Computed values

## wurtzite Ga$_{0.75}$Sc$_{0.25}$N with 8.33% B on the cation sublattice, fully relaxed, single Ga$_{32}$Sc$_{12}$B$_{4}$N$_{48}$ SQS
PBEsol results
remark: not checked against measurements
κ$_{⊥}$ (static, perpendicular to c, fixed strain): 11.84
c-axis static dielectric constant, strain-clamped: 13.44

## clean Ru(0001), reaction HfCp(NMe2)3 → C11H22HfN3* + H* (by C-H scission; HfCp(NMe2)3 = (cyclopentadienyl)tris(dimethylamido)hafnium) at a full inhibitor layer of benzenethiol (bound by PhSH → C6H5* + S* + ½ H2; 1.9 per nm²), 1.57 nm² supercell
r2SCAN+rVV10 results
remark: the inhibitors move aside, over an unknown barrier
Bader charge on the reacting C atom in the transition state: 0.33 e
Bader charge on the reacting H atom in the transition state: -0.12 e

## Sn-doped polar orthorhombic HfO$_{2}$ (Pca2₁) with Sn on 12.5% of cation sites, fully relaxed, single Hf$_{28}$Sn$_{4}$O$_{64}$ SQS
PBEsol results
remark: not checked against measurements
a-axis lattice constant: 5.242 Å
unit-cell edge b: 5.016 Å
cell length c: 5.050 Å

## a-InGaZnO (In:Ga:Zn = 4:1:1) with one O atom replaced by N, where the host O had one 1.98 Å bond to Ga and three bonds to In of 2.11, 2.23 and 2.43 Å
HISS results
remark: a learned potential made the glass; not checked against measurements, and a related check on crystals missed; one site in one model
charge-state transition level (1+/1-) under the CBM: 0.95 eV
charge-state transition level (1+/1-) referenced to the VBM: 2.30 eV

## Mg$_{2}$Cu (Fddd), lattice parameters ordered a < b < c
r²SCAN results
remark: not checked against measurements
Mg s-orbital share of the PDOS at E$_{F}$: 24 %
Mg p-orbital share of the PDOS at E$_{F}$: 38 %
Mg d contribution to the projected density of states at the Fermi level: 1 %
Cu s-orbital share of the PDOS at E$_{F}$: 12 %
Cu p-orbital share of the PDOS at E$_{F}$: 16 %
Cu d contribution to the projected density of states at the Fermi level: 9 %

## reaction chain-C6* → 2 CCC* on Si-terminated tetragonal WSi2(112), chain-C6: a chain of bare carbon atoms
harmonic transition-state theory on rev-vdW-DF2 results
remark: this method missed its lab check on barriers
log10 k$_{fwd}$ (s⁻¹) at 200 °C: -12.7
log10 k$_{fwd}$ (s⁻¹) at 300 °C: -8.0
log10 k$_{fwd}$ (s⁻¹) at 400 °C: -4.7

## amorphous SiO2 with 4.1 OH per nm², band of the antisymmetric C-H stretch of CH2 bonded to C and N (mixed with the symmetric C-H stretch of CH3 bonded to C; 2 modes per cell) at the reacting site after the step O-H* + O-Hf(NEtMe)3* → (O)2Hf(NEtMe)2* + HNEtMe (earlier: Hf(NEtMe)4 binds at O-H and loses NEtMe as HNEtMe), 1.5 nm² cell
r2SCAN+rVV10 results
remark: one small patch, and a learned potential made the glass; the product may have lower forms
avg. bond length (stretching bonds): 1.098 Å
interatomic force constant along the bond axis, from the Cartesian Hessian: 28.4 eV/Å²
relative weight of the specified vibration in the band: 46 %

## amorphous Al$_{2}$O$_{3}$ with 7.2 OH per 100 Å² of surface, WCl5 adsorbed on a full inhibitor layer of bis(dimethylamino)dimethylsilane (bound by SiMe2(NMe2)2 + H* → SiC4H12N* + C2H7N; 1.8 per nm²), 1.11 nm² supercell
transition-state theory on optB88-vdW//r2SCAN+rVV10 results
remark: not checked against measurements; it binds more strongly between the inhibitors; one patch of a glass that a learned potential made; rates may be too high at low temperature; the slab has a lower form; with estimated vibrations
k$_{B}$ T² d ln k$_{des}$/dT for molecular desorption at 400 °C: 0.89 eV
decadic logarithm of the molecular desorption rate constant in s⁻¹ at 250 °C: 9.5
decadic logarithm of the molecular desorption rate constant in s⁻¹ at 400 °C: 11.4
decadic logarithm of the molecular desorption rate constant in s⁻¹ at 550 °C: 12.6

## pristine p(2×2)-reconstructed Si(100) with buckled dimers, surface Si atom (bonded to Si, and to 2 F and N of the adsorbate; 0.1 Å above the adsorbate-free surface's top heavy atom) beside reacted NF3 (split into N (on Si) and 3 × F (on Si)), areal coverage of 0.85 per square nanometer
HSE06 ΔSCF on r2SCAN+rVV10 geometries results
remark: other products may be lower
E$_{B}$(Si 2p3/2) (adsorbate-free surface E$_{vac}$ = 0, calibrated to one experimental line): 107.04 eV
ΔE$_{B}$(Si 2p3/2) relative to the substrate line: 2.75 eV

## bare cubic TaN(100), distorted, surface Ta atom (bonded to 5 N, and to O of the adsorbate; level with the adsorbate-free surface's top heavy atom; one of 2 alike) beside reacted O2 (split into 2 × O (on Ta)), coverage 0.65 per nm²
r2SCAN on r2SCAN+rVV10 geometries results
remark: the thin slab distorts; the surface is metastable, as it has a lower form; other products may be lower
net Bader charge of the tantalum atom in the ground state: 2.39 e
final-state partial charge on Ta from Bader analysis, including the charge of the core hole: 2.02 e
max–min spread in initial-state Ta 4f7/2 chemical shifts among like atoms: 0.07 eV

## splitting of chemisorbed SiBr$_{3}$I into adsorbed SiBr$_{3}$ and an iodine adatom on Si-terminated MoSi$_{2}$(112) with the tetragonal structure
r2SCAN+rVV10//rev-vdW-DF2 results
remark: not checked against measurements; an adsorbate has partly split
ΔE$_{rxn}$ (species adsorbed separately): -1.55 eV

## h-BN (P63/mmc), Cd on B's site
HSE06 results
remark: this charge state isn't settled
d$_{NN}$(Cd–N) at q = +1: 2.14 Å
off-center distance of the Cd dopant, charge state +1: 1.32 Å
d$_{NN}$(Cd–N) at q = 0: 2.08 Å
off-center distance of the Cd dopant, charge state 0: 1.23 Å
d$_{NN}$(Cd–N) at q = -1: 2.06 Å
off-center distance of the Cd dopant, charge state -1: 1.19 Å

## near-surface H out-diffusion in Ir(111), the most weakly bound atom of an adsorbed layer of 15.5 H atoms/nm² (9 per cell), with the others left on the surface, from its most stable site up to 2.15 Å deep to that on the surface, no tunneling
rev-vdW-DF2 + harmonic transition-state theory results
remark: not checked against measurements; a lower route may have been missed; rough, as the saddle is mainly a motion of other atoms; almost no barrier, so only a formal rate
log₁₀[k(200 °C)/s⁻¹]: 13.0
log₁₀[k(300 °C)/s⁻¹]: 13.1
log₁₀[k(400 °C)/s⁻¹]: 13.1

## aqueous cleavage of the Si-O bond of Si(CH2Cl)(OH)2-OSiH3 (a cluster model of a low-k film or a silane's monolayer) by HF, with 3 extra explicit water molecules and 1 M etchant, via an associative route
ωB97M-V/C-PCM//B3LYP-D4 results
remark: this method missed its lab check
complexation free energy at 25 °C (reactant complex minus separated reactants): 24.0 kJ/mol
Gibbs free energy of the first transition state (Si-F bond formation and 2 H transfers) relative to the separated reactants at 25 °C: 66.6 kJ/mol
free-energy difference at 25 °C (first intermediate, an adduct, minus separated reactants): 58.0 kJ/mol
G(INT2, adduct) − G(separated reactants) at 25 °C: 43.0 kJ/mol
Gibbs free energy of the product complex relative to the separated reactants at 25 °C: 12.9 kJ/mol

## LiAu3 (Pm-3m), r2SCAN structure
HSE06 results
ballistic conductance per unit area across the (001) plane: 0.606 ×10¹⁵ S/m²
ballistic conductance per unit area across the (110) plane: 0.651 ×10¹⁵ S/m²
ballistic conductance per unit area across the (111) plane: 0.654 ×10¹⁵ S/m²

## Ti$_{2}$AlC (P6$_{3}$/mmc), diffusion of interstitial Ru
optB86b-vdW on r2SCAN geometries results
remark: not checked against measurements
in-plane migration barrier, (001) plane: 0.55 eV
upper bound on the migration barrier for three-dimensional diffusion: 7.19 eV
solution energy at the highest saddle point, relative to bulk Ru: 1.16 eV